First-principles data

With r²SCAN, we obtain for YNiPd2Ga4 [R-3m, rhombohedral] a PDOS(E_F) of yttrium 4d orbitals per eV per atom of Y of 0.69, a PDOS(E_F) of nickel 3d orbitals per eV per atom of Ni of 0.60, a PDOS(E_F) of palladium 4d orbitals per eV per atom of Pd of 0.20, a PDOS(E_F) of gallium 4s orbitals per eV per atom of Ga of 0.036 and a PDOS(E_F) of gallium 4p orbitals per eV per atom of Ga of 0.29. With r²SCAN, we obtain for Sc6Ag5 [Immm, orthorhombic] a PDOS(E_F) of scandium 3d orbitals per eV per atom of Sc of 0.98 and a PDOS(E_F) of silver 4d orbitals per eV per atom of Ag of 0.064. Calculations on Ca2Pt7CuP3 [I-4m2] with r²SCAN yield a PDOS(E_F) of calcium 3d orbitals per eV per atom of Ca of 0.13, a PDOS(E_F) of platinum 5d orbitals per eV per atom of Pt of 0.26, a PDOS(E_F) of copper 3d orbitals per eV per atom of Cu of 0.29 and a PDOS(E_F) of phosphorus 3p orbitals per eV per atom of P of 0.30. Calculations on CaAg2Al [Pnma, orthorhombic] with r²SCAN yield a PDOS(E_F) of calcium 3d orbitals per eV per atom of Ca of 0.32, a PDOS(E_F) of silver 4d orbitals per eV per atom of Ag of 0.044 and a PDOS(E_F) of aluminum 3p orbitals per eV per atom of Al of 0.55. Calculations on Ni5Ir [Cmmm, orthorhombic] with r²SCAN yield a PDOS(E_F) of nickel 3d orbitals per eV per atom of Ni of 1.11 and a PDOS(E_F) of iridium 5d orbitals per eV per atom of Ir of 0.87. Calculations on CsC8 [P6/mmm] with r²SCAN yield a PDOS(E_F) of carbon 2p orbitals per eV per atom of C of 0.18. Calculations on SrCa2Ag4 [Immm] with r²SCAN yield a PDOS(E_F) of strontium 4d orbitals per eV per atom of Sr of 0.48, a PDOS(E_F) of calcium 3d orbitals per eV per atom of Ca of 0.45 and a PDOS(E_F) of silver 4d orbitals per eV per atom of Ag of 0.026. Calculations on Ti3MnIr4 [P4/mmm, tetragonal] with r²SCAN yield a PDOS(E_F) of titanium 3d orbitals per eV per atom of Ti of 0.98, a PDOS(E_F) of manganese 3d orbitals per eV per atom of Mn of 0.19 and a PDOS(E_F) of iridium 5d orbitals per eV per atom of Ir of 0.45. Calculations on La3RuAg [P-1, triclinic] with r²SCAN yield a PDOS(E_F) of lanthanum 5d orbitals per eV per atom of La of 0.86, a PDOS(E_F) of lanthanum 4f orbitals per eV per atom of La of 0.072, a PDOS(E_F) of ruthenium 4d orbitals per eV per atom of Ru of 0.24 and a PDOS(E_F) of silver 4d orbitals per eV per atom of Ag of 0.045. Calculations on TiTa3Nb3 [P2_1/m, monoclinic] with r²SCAN yield a PDOS(E_F) of titanium 3d orbitals per eV per atom of Ti of 1.64, a PDOS(E_F) of tantalum 5d orbitals per eV per atom of Ta of 1.12 and a PDOS(E_F) of niobium 4d orbitals per eV per atom of Nb of 1.21. With r²SCAN, we obtain for La2Rh4Ge3As [P-4m2, tetragonal] a PDOS(E_F) of lanthanum 5d orbitals per eV per atom of La of 0.62, a PDOS(E_F) of lanthanum 4f orbitals per eV per atom of La of 0.065, a PDOS(E_F) of rhodium 4d orbitals per eV per atom of Rh of 0.41, a PDOS(E_F) of germanium 4s orbitals per eV per atom of Ge of 0.035, a PDOS(E_F) of germanium 4p orbitals per eV per atom of Ge of 0.38 and a PDOS(E_F) of arsenic 4s orbitals per eV per atom of As of 0.025. Calculations on Zr6AuIn [P4/mmm] with r²SCAN yield a PDOS(E_F) of zirconium 4d orbitals per eV per atom of Zr of 0.97, a PDOS(E_F) of gold 5d orbitals per eV per atom of Au of 0.14, a PDOS(E_F) of indium 5s orbitals per eV per atom of In of 0.013 and a PDOS(E_F) of indium 5p orbitals per eV per atom of In of 0.15.